First-principles data

| crystal | symmetry | system | functional | remark | result |
|---|---|---|---|---|---|
| short-circuited CoSi2(001)/Hf0.5Zr0.5O2(001)/CoSi2(001) capacitor with a ferroelectric Pca2_1 film and Si-terminated electrodes | - | 8 cation planes thick, ordered alloy, fluorite-type CoSi2 strained to fit the film, abrupt single-domain model, polarization counted from cubic fluorite, with 1 O added for each outermost cation at its top interface, polarized toward the top interface | PBEsol with a finer k-mesh on r2SCAN+rVV10 geometries | not checked against measurements; the electrode is strained by up to 5.1%; an electrode reconstructed; includes any change in the interface's reconstruction | uncorrected change in energy on oxygen uptake by the stoichiometric interface, with O2 at 0 K as reference -4.26 eV per O added |
| hydrogen adatom on Si-terminated WSi2(112) (tetragonal) bearing 6.4 preadsorbed CH groups per square nanometre | - | in-plane cell area 1.24 nm² | RPBE//rev-vdW-DF2 | the same calculation in rev-vdW-DF2 missed its lab check on clean surfaces; the surface itself rearranges | E_f [reference species: H2(g)] -0.33 eV; E_ads − E_ads(clean surface), positive if weaker 0.19 eV |
| V_O+H+F near the interface of amorphous SiO2 on amorphous InGaZnO4 | - | 1.6 Å into the a-SiO2 from interface 1 | HISS | one site in one model; one charge is only metastable; includes a wider rearrangement of the stack; the same calculation in HSE06 missed its lab check | (+2/0) charge transition level above the VBM of amorphous InGaZnO4 4.16 eV |
| clean GaN(10-10) | - | ordered monolayer of the phosphonic acid C11H25O4P (R-PO(OH)2 → RPO3H* + H*, R = 11-hydroxyundecyl, H* on a surface anion), 2.43 molecules/nm², 2 per cell | rev-vdW-DF2 | this kind of calculation missed its lab check; protons moved, so the layer isn't quite the equation's product | coating thickness t (highest atom of the surface before coating to highest atom of the monolayer, H ignored) 9.0 Å |
| Al(C2H5)Cl* → AlCl* + C2H5* on Al-terminated NiAl(100) | - | - | harmonic transition-state theory on rev-vdW-DF2 | this method missed its lab check on barriers | log10 k_fwd (s⁻¹) at 200 °C 8.7; log10 k_fwd (s⁻¹) at 300 °C 9.3; log10 k_fwd (s⁻¹) at 400 °C 9.8; log10 kb (s⁻¹ per site, unit coverages) at 300 °C 4.8 |
| dried amorphous SiO2, with strained, exposed Si and 1.4 free OH per nm² | - | N atom (bonded to 2 C and Si, and to Si of the surface) of intact adsorbed SiH2(NEt2)2, coverage 0.69 per nm² | PBEsol ΔSCF on r2SCAN+rVV10 geometries | its lab check passed, but had no case like this; one small patch, and a learned potential made the glass; the surface is metastable, as it has a lower form; at best metastable, as a reacted form is lower | N 1s core-level binding energy (CLBE, from the surface's pre-adsorption vacuum level, aligned to one measured peak) 405.93 eV |
| inverse spinel Zn₂SnO₄ | P4₁22 | rhenium-for-tin substitution | DD-RSH-CAM | - | nearest-neighbour Re–O distance, charge state +3 1.75 Å; magnitude of the Re displacement from its lattice site for defect charge +3 0.10 Å; nearest-neighbour Re–O distance, charge state +2 1.76 Å; magnitude of the Re displacement from its lattice site for defect charge +2 0.06 Å; nearest-neighbour Re–O distance, charge state +1 1.89 Å; magnitude of the Re displacement from its lattice site for defect charge +1 0.01 Å |
| zero-bias junction of FE HfO2(001) (Pca2_1) with Ti-terminated TiN(111) on both sides | - | 8 cation planes thick, rock-salt TiN strained to fit the film, abrupt single-domain model, polarization counted from cubic fluorite, with 1 O removed for each outermost cation at its top interface, polarized toward the top interface | PBEsol with a finer k-mesh on r2SCAN+rVV10 geometries | not checked against measurements; an energy is sensitive to spin; includes any change in the interface's reconstruction | formation energy of the O-deficient interface from the stoichiometric one, referenced to O2 at 0 K without correction 5.27 eV per O removed |
| amorphous Ga-Zn oxide (Ga:Zn = 2:1) | - | Ga atom (bonded to 4 O; 3.36 Å from the defect) at interstitial H (charge -1; as H on metal; nearest metals Zn at 1.7 Å, Ga at 1.7 Å, Ga at 3.2 Å, Ga at 3.3 Å and Ga at 3.4 Å) | LAK on r2SCAN geometries | such values missed their lab check; a learned potential made the glass; usually not the lowest form at this charge; includes a lasting rearrangement of the glass | ⁷¹Ga C_Q 23.8 MHz |
| aqueous-phase Si–N bond cleavage by H2O in the silicon nitride model cluster Si(OH)3-NHSiH3 | - | cluster-continuum, 1 added explicit waters, pure H2O, addition–elimination via an adduct | LC-ωPBE-D3(BJ)/SMD//B3LYP-D4 | this method missed its lab check | relative Gibbs energy of the pre-reactive complex (25 °C, separated reactants as zero) 15.3 kJ mol⁻¹; ΔG‡(TS1) relative to separated reactants (Si–O formation + 2 H transfers, 25 °C) 95.8 kJ mol⁻¹; G(adduct intermediate) − G(separated reactants) at 25 °C 27.4 kJ mol⁻¹; G_rel of the product complex (25 °C, reference: infinitely separated reactants) -13.6 kJ mol⁻¹ |
| Os | P63/mmc | free-standing 1.08 nm thick (0001) film, 5 atomic layers, with 7.7 O atoms/nm² adsorbed in an ordered layer on the top face, 300 K, current along [1-100] | PBEsol on rescaled r2SCAN geometries | not checked against measurements | conductance per unit width in the ballistic limit (Fermi energy shifted by -0.2 eV) 16.6 G₀/nm; conductance per unit width in the ballistic limit (Fermi energy shifted by -0.1 eV) 17.0 G₀/nm; conductance per unit width in the ballistic limit (Fermi energy shifted by +0.1 eV) 16.8 G₀/nm; conductance per unit width in the ballistic limit (Fermi energy shifted by +0.2 eV) 17.2 G₀/nm |
| gas-phase dissociative electron attachment e⁻ + CoCp(CO)(CNMe) → CoCp(CNMe)⁻ + CO | - | CNMe: methyl isocyanide | B2GP-PLYP-D3(BJ)//ωB97X-D3(BJ) | not checked against measurements; the double hybrid and the other functionals disagree | thermochemical reaction threshold ΔE(0 K) 2.08 eV |
| hydroxyl-covered (0001) face of alpha-Al2O3 with 15.3 bridged OH groups/nm² | - | band of the C-C stretch of CH3 bonded to C (mixed with the bend of OH bonded to two Al; twist of CH2 bonded to C and Ru; the higher in wavenumber of 2 such; one mode per cell) at the reacting site after the step Ru(dmbd)(CO)3 → Ru(dmbd)(CO)2* + CO (dmbd = 2,3-dimethylbutadiene), in-plane cell area of 1.4 nm² | DFT-PBEsol | not checked against measurements; the product may have lower forms | infrared band strength per cell for out-of-plane polarisation 0.1 km/mol |
| bare Pt(111) surface | - | C atom (in C2H6N; bonded to 3 H and N; one of 2 alike) of the adsorbed product of the step Hf(NMe2)4 → Hf(NMe2)3* + NMe2*, at a coverage of 0.94/nm² | PBEsol ΔSCF on r2SCAN+rVV10 geometries | not checked against measurements; the program warned about the relaxation's electronic state; the product may have lower forms | core-level C 1s binding-energy shift (relative to C bonded to 3 H and N in gaseous Hf(NMe2)4, a mean over 8 such atoms, after adding the adsorbate-free surface's work function) -0.24 eV |
| WC (tungsten carbide) | P-6m2 | vacancy-assisted Ir migration, replacing tungsten, with a tungsten-site vacancy as its partner | optB86b-vdW on r2SCAN geometries | the same calculation in r2SCAN missed its lab check | diffusion activation energy at constant vacancy concentration 3.54 eV |
| CH3 adsorbed on Si-terminated PtSi(011) (axes b < a < c) precovered with 6.3 Cl per nm² | - | in-plane cell area 1.58 nm² | RPBE//rev-vdW-DF2 | the same calculation in rev-vdW-DF2 missed its lab check on clean surfaces; the surface itself rearranges | adsorbate binding energy (negative = attractive) -1.04 eV; E_ads − E_ads(clean surface), positive if weaker 1.62 eV |
| cyclo[CH2CH2CH2CH2CHCH]* → cyclo[CH2CH2CH2CHCHCH]* + H* step on tetragonal MoSi2(110) (Mo/Si termination) | - | - | harmonic transition-state theory on r2SCAN+rVV10//rev-vdW-DF2 | the same calculation in rev-vdW-DF2 missed its lab check on barriers | log10 k_fwd (s⁻¹) at 200 °C 5.2; log10 k_fwd (s⁻¹) at 300 °C 6.6; log10 k_fwd (s⁻¹) at 400 °C 7.6; log10 kb (s⁻¹ per site, unit coverages) at 300 °C 9.0; common logarithm of the reaction probability per molecule striking the surface from the gas at 300 °C 0.0 |
| clean InP(110) slab | - | band of the antisymmetric Si-C stretch of CH3 bonded to Si (mixed with the rock of CH3 bonded to Si; one mode per cell) at the reacting site after the step SiMe3(NMe2) → SiMe3* + NMe2*, in-plane cell area of 1.5 nm² | DFT-PBEsol | the product may have lower forms | harm. freq. 668 cm^-1 |
| HCl-assisted oxidation by H2O2 in water of the Ge-Si bond in a GeH(SiH3)(OH)-SiH3 cluster representing SiGe | - | 3 extra explicit H2O, preassociated etchant at 1 mol/L, multistep oxidation | ωB97M-V/SMD//B3LYP-D4 | this method missed its lab check; the change with temperature is unreliable; ωB97M-V's barriers for Ge and SiGe are far above those from measured etch rates | largest free energy barrier at 80 °C measured from the reactants or any preceding minimum 99.7 kJ mol⁻¹; per-bond log10 TST rate (rate in s⁻¹) for 1 M preassociated etchant at T = 80 °C -1.9 |
| pristine Ir(111) | - | band of the symmetric Ir-N stretch of N bonded to two C and two Ir (mixed with the motion of the slab's own bonds; one mode per cell) at the reacting site before the step NMe2* + H* → HNMe2 (earlier: HNMe2 dissociates at a bond to H), in-plane cell area of 1.0 nm² | DFT-PBEsol | such values missed their lab check in r2SCAN+rVV10 | harm. freq. 314 cm^-1 |
| zinc-blende ZnS(110), with one H2S for each top Zn, a third of them split into SH and H | - | Cl atom (in Cl4Hf; bonded to Hf; Cl-Hf 2.34 Å; one of 2 alike) of reacted HfCl4 (turned into Cl4H2HfS (with H2S from the slab, on S and Zn)), coverage 0.82 per nm² | r2SCAN on r2SCAN+rVV10 geometries | the surface is metastable, as it has a lower form; other products may be lower | Bader effective charge of chlorine in the ground state -0.59 e; q_Bader(Cl) with the core hole (hole charge included) 0.10 e; adsorbate Bader electron gain in the core-hole state (overstates charge transfer) 0.20 |
| bromine-passivated Si(100)-2×1 surface with a single Br on every dimer atom | - | Al atom (in C2H6Al; bonded to 2 C, and to Br of the surface) of reacted AlMe3 (split into C2H6AlBr (with Br from the slab, with no bond to the surface) and CH3 (on Si)), at a coverage of 0.85/nm² | PBEsol ΔSCF on r2SCAN+rVV10 geometries | its lab check passed, but had no case like this; its calibration, in a metal, may not carry over; other products may be lower | Al 2p3/2 core-level binding energy (CLBE, from the surface's pre-adsorption vacuum level, aligned to one measured peak) 79.03 eV |
| F at the Σ11 (113)[1-10] symmetric tilt grain boundary in fcc Al | - | substituting for Al, 1.08 solute atoms per nm² | DFT (r2SCAN) | - | min. F-Al interatomic distance, d_min 1.81 Å; segregation-induced normal expansion of the grain boundary, relative to the undecorated boundary 0.02 Å |
| HfZrO4 (HZO) | Pc | Y_Zr–H_i, polar orthorhombic phase, Hf and Zr in alternate (001) planes, charge -2, atom: O with 2 Hf at 2.06 to 2.32 Å, 1 Zr at 2.21 Å, 1 Y at 2.22 Å and 3 O at 2.41 to 2.59 Å, 2.2 Å from the defect | HSE06 ΔSCF on r2SCAN geometries | such values missed their lab check | O 1s XPS chemical shift vs. the equivalent site in the defect-free crystal -0.46 eV; ΔEB(O 1s) relative to the perfect-crystal O site average -0.70 eV |